First-principles data

According to rVV10, monoclinic Ag3 Ni1 Pt2 (C2/m, monoclinic) has an electronic DOS in a window of about ±0.2 eV centered on the Fermi energy of 0.625 states/eV per atom. According to HSE, tetragonal Be1 Cd1 Mg1 S4 Sn1 (I-4, tetragonal) has an electron effective mass m* of 0.48 m_e. According to HISS, tetragonal Au6 In1 Sb1 (I4/mmm, tetragonal) has an electronic DOS in a window of about ±0.2 eV centered on the Fermi energy of 0.224 states/eV per atom. According to r²SCAN, orthorhombic Pb3 Sn1 (Pmmn, orthorhombic) has a volume per atom of 40.3 Å3/atom. At the AM05 level, MnP-type MoAs (Pnma) (+1.5% uniaxial strain along [010]) shows an electronic DOS in a window of about ±0.2 eV centered on the Fermi energy of 0.594 states/eV per atom. At the r²SCAN level, tetragonal Se2 Sn1 Sr1 (P4/mmm, tetragonal) (remark: doubtful: the gap is so narrow that the bands may be inverted) shows a hole effective mass (harmonic mean over directions) of 0.050 m_e. At the r²SCAN level, FeGa3 (P42/mnm) (remark: doubtful) shows a hole effective mass (harmonic mean over directions) of 1.736 m_e. According to HSE, cubic Bi1 Ir1 Ti6 (Pm-3, cubic) (P = 6 GPa) has a volume per atom of 16.2 Å3/atom. According to LDA, NaCl-type zinc telluride (remark: doubtful) has an average electron speed at the Fermi level of 7.091 10⁵ m/s. At the MACE-MPA-0 (machine-learned potential) level, orthorhombic ordered Ba0.75Sr0.25O (Amm2, orthorhombic) shows a volume per atom of 27.3 Å3/atom. According to BLYP, cubic Ir1 Nb1 O6 Pb2 (Fm-3m, cubic) has a bulk elastic modulus of 165 GPa. At the AK13 level, monoclinic ordered In0.6Sc0.4N (C2/m, monoclinic) (+3% [001] uniaxial strain) shows a hole effective mass (harmonic mean over directions) of 0.539 m_e. At the r2SCAN+rVV10 level, monoclinic Co1 Mn2 O4 S2 (Cm, monoclinic) (uniaxial ε_[010] = +1.6%, ε_⊥ = 0) shows a calculated band gap E_g of 0.00 eV. According to r²SCAN, RuCuAl (Imma) has a calculated band gap E_g of 0.00 eV. According to LDA, trigonal Nb1 Sn2 Te8 Ti1 (P3m1, trigonal) has a volume per atom of 27.2 Å3/atom. At the GGA-PBEsol level, tetragonal Mn1 Ni6 Zn1 (P4/mmm, tetragonal) shows a unit-cell parameter a of 4.976 Å, a lattice constant c of 3.495 Å, a D_calc of 9.065 g/cc and an average nearest-neighbor distance of 2.474 Å. At the MS0 level, orthorhombic Hf1 O3 (Cmcm, orthorhombic) (under biaxial strain of +1% in the (010) plane, other dimensions fixed) (remark: doubtful) shows a hole effective mass (harmonic mean over directions) of 3.556 m_e. At the SevenNet-0 (machine-learned potential) level, FePtPd3Ir3 (Pmm2) shows a volume per atom of 14.5 Å3/atom. At the vdW-DF level, orthorhombic Co1 Pd1 (Pmma, orthorhombic) (-1.5% equibiaxial strain in (001)) shows a net magnetic moment μ of 1.10 Bohr magnetons per atom. Measurements on unstrained Co1 Pd1 (Fm-3m) find a saturation moment per atom of 1.16 μB (extrapolated to 0 K and infinite field, magnetic induction). At the r²SCAN level, monoclinic ordered Ba0.75Sr0.25PdTe (C2, monoclinic) (+0.75% equibiaxial strain in (010)) shows an electron effective mass m* of 0.18 m_e. At the r²SCAN level, monoclinic B3 O15 P3 Pb1 Sr2 (C2, monoclinic) (+2% [100] uniaxial strain) (remark: doubtful) shows a hole effective mass (harmonic mean over directions) of 1.652 m_e. At the GGA-PBEsol level, RhPdAs (P-62m) (+2% uniaxial strain along [0001]) shows an electronic DOS in a window of about ±0.2 eV centered on the Fermi energy of 0.280 states/eV per atom, a strain energy per atom of 2.002 meV per atom and a σ (uniaxial, tension positive) of 2.429 GPa. According to PET-OMat-S (machine-learned potential), tetragonal Co1 Hf1 Mo1 Ti1 (P4mm, tetragonal) has a volume per atom of 15.7 Å3/atom. According to HSE, monoclinic As1 S2 Sn1 Y4 (P2/m, monoclinic) has a ΔH_f of -1.75 eV per atom. According to MACE-MPA-0 (machine-learned potential), cubic Ag3 Li1 (Pm-3m, cubic) has a bulk elastic modulus of 62 GPa. At the r2SCAN+D3(BJ) level, CuInI4 (C2/m) shows a unit-cell parameter a of 13.87 Å, a lattice parameter b of 4.147 Å, a lattice constant c of 7.101 Å, a D_calc of 5.666 g/cc, an average nearest-neighbor distance of 2.867 Å and a β (conventional cell) of 99.98 degrees. According to r²SCAN, monoclinic La1 O6 Sr2 Ta1 (C2/m, monoclinic) (-2% equibiaxial strain in (001)) has a volume per atom of 14.9 Å3/atom. According to HSE, rhombohedral Co1 Ge1 Sr2 (R3m, rhombohedral) has a volume per atom of 30.7 Å3/atom. According to MACE-MPA-0 (machine-learned potential), cubic Pb7 S8 Sn1 (Fm-3m, cubic) has a ΔH_f of -0.52 eV per atom. At the PET-OMAD-S (machine-learned potential) level, cubic Cu5 Ti1 (F-43m, cubic) shows a volume per atom of 12.3 Å3/atom. According to r2SCAN+rVV10, rhombohedral As2 Bi1 Sn1 (R3m, rhombohedral) has a ΔH_f of 0.05 eV per atom. At the r²SCAN level, monoclinic Ir2 Pb7 Sn1 (Cm, monoclinic) (+1% equibiaxial strain in (001)) shows a unit-cell parameter a of 9.502 Å, a lattice parameter b of 9.453 Å, a lattice constant c of 5.948 Å, a D_calc of 12.14 g/cc, an average nearest-neighbor distance of 2.848 Å and a minimum distance from Sn to its nearest neighbors of 2.722 Å.